First-principles data

crystal; system; functional; remark; result
Al on Ti's site in a stack of monoclinic ZrO2(010) between TiN(001) electrodes with 5.5 more O per nm²; 1.0 Å from the electrode's outer plane at interface 1, at a site bonded to 5 N + 1 O, 9.2×10¹³ per cm²; LAK; "one site in one model; the defect moves or rebonds away from this site; not checked against measurements"; formation energy at the electrode's Fermi level, against fcc Al and hcp Ti 1.50 eV
O site occupied by C in a stack of amorphous Al2O3 between two Mo(110) contacts with an extra 6.2 O per nm²; 0.9 Å from the electrode's outer plane at interface 1, at a site bonded to 1 Al + 3 Mo, 8.9×10¹³ per cm²; DFT-HSE06; "one site in one model; the defect moves or rebonds away from this site; includes another atom's leaving its site; includes a wider rearrangement of the stack; not checked against measurements"; E^f(EF = EF,electrode) with atomic chemical potentials μ from graphite and molecular O2 2.94 eV
oxygen vacancy defect in an amorphous HfO2 capacitor with top and bottom TiN(111) electrodes and 5.2 more oxygen atoms per nm²; 1.6 Å from the electrode's outer plane at interface 2, at a site bonded to 3 Hf + 3 Ti, 8.6×10¹³ per cm²; LAK; "one site in one model; not checked against measurements"; "formation energy at the Fermi energy of the electrode, using the O2 molecule as the chemical potential reference 5.28 eV; scavenging energy for moving this site's O to an interstitial site inside the electrode (negative = favourable) 6.66 eV; ΔE(O at this site + existing V_N in electrode → O on the N site), negative if downhill 0.49 eV"
Cl on O's site in a stack of amorphous HfO2 between TaN(001) electrodes with 4.8 more O per nm²; 2.0 Å from the electrode's outer plane at interface 1, at a site bonded to 2 Hf + 1 Ta, 8.0×10¹³ per cm²; DFT-HSE06; "one site in one model; includes a wider rearrangement of the stack; not checked against measurements"; defect formation energy for electrons exchanged with the electrode Fermi level, with respect to Cl2 and O2 molecules 3.33 eV
N_O in the W(110)/a-HfO2/W(110) stack; 1.1 Å from the electrode's outer plane at interface 1, at a site bonded to 1 Hf + 3 W, 8.8×10¹³ per cm²; DFT-HSE06; "one site in one model; not checked against measurements"; defect formation energy for electrons exchanged with the electrode Fermi level, with respect to N2 and O2 molecules 1.73 eV
an O vacancy in a stack of orthorhombic Hf0.5Zr0.5O2 between TiN(111) electrodes with 5.6 more O per nm²; 6.2 Å from the electrode's outer plane at interface 2, in the orthorhombic Hf0.5Zr0.5O2, at a site bonded to 2 Hf + 1 Zr, 6.3×10¹³ per cm²; DFT-HSE06; "one site in one model; includes a false magnetism of the electrode; not checked against measurements"; "formation energy at the Fermi energy of the electrode, using the O2 molecule as the chemical potential reference 6.37 eV; scavenging energy for moving this site's O to an interstitial site inside the electrode (negative = favourable) 7.46 eV; ΔE(O at this site + existing V_N in electrode → O on the N site), negative if downhill 1.93 eV; interface segregation energy of O from this site, nearer interface (negative if favourable) 2.53 eV"
V_O defect in the Ti3AlC(001)–m-HfO2(001)–Ti3AlC(001) sandwich; 8.7 Å from the electrode's outer plane at interface 1, in the monoclinic HfO2, at a site bonded to 3 Hf, 7.5×10¹³ per cm²; LAK; "one site in one model; far spins add noise; not checked against measurements"; "formation energy at the Fermi energy of the electrode, using the O2 molecule as the chemical potential reference 6.78 eV; scavenging energy for moving this site's O to an interstitial site inside the electrode (negative = favourable) 2.94 eV; ΔE(O at this site + existing V_C in electrode → O on the C site), negative if downhill 1.62 eV; interface segregation energy of O from this site, nearer interface (negative if favourable) 1.23 eV"
F in place of O in the a-Al2O3 stack between TaN(001) electrodes; 2.0 Å from the electrode's outer plane at interface 1, at a site bonded to 2 Al + 1 Ta, 8.0×10¹³ per cm²; DFT-HSE06; "one site in one model; not checked against measurements"; defect formation energy for electrons exchanged with the electrode Fermi level, with respect to F2 and O2 molecules 0.70 eV
La in place of Al in the a-Al2O3 stack between TiN(001) electrodes; 8.5 Å from the electrode's outer plane at interface 1, in the amorphous Al2O3, at a site bonded to 4 O, 8.6×10¹³ per cm²; DFT-r2SCAN; "one site in one model; includes another atom's leaving its site; includes a wider rearrangement of the stack; not checked against measurements"; formation energy at the electrode's Fermi level (against double hcp La and fcc Al) -0.30 eV
interstitial O in a stack of amorphous HfO2 between Pt(111) electrodes; 9.3 Å from the electrode's outer plane at interface 2, in the amorphous HfO2, 9.9×10¹³ per cm²; LAK; "one site in one model; the defect moves or rebonds away from this site; includes another atom's leaving its site; includes a wider rearrangement of the stack; run without spin; only one void was searched; not checked against measurements"; formation energy at the Fermi energy of the electrode, using the O2 molecule as the chemical potential reference -0.43 eV
oxygen vacancy in a stack of (010)-oriented monoclinic HfO2 between two Mo(110) electrodes; 2.2 Å from the electrode's outer plane at interface 2, at a site bonded to 2 Hf + 1 Mo, 9.4×10¹³ per cm²; DFT-PBEsol; "one site in one model; not checked against measurements"; "formation energy at the Fermi energy of the electrode, using the O2 molecule as the chemical potential reference 4.49 eV; scavenging energy for moving this site's O to an interstitial site inside the electrode (negative = favourable) 3.62 eV; interface segregation energy of O from this site, nearer interface (negative if favourable) -0.15 eV"
Ru on Si's site in a stack of amorphous SiO2 between Ru(0001) electrodes with 1.1 more O per nm²; 2.1 Å from the electrode's outer plane at interface 1, at a site bonded to 4 O, 10.5×10¹³ per cm²; LAK; "one site in one model; includes another atom's leaving its site; far spins add noise; not checked against measurements"; formation energy at the electrode's Fermi level (against hcp Ru and Si) 4.47 eV